Calculated properties

Crystal, Space group, Functional, Calculated direct gap Eg^dir [eV]
CaUP2O8, "Pnma, #62", hybrid DFT (HSE06), 3.27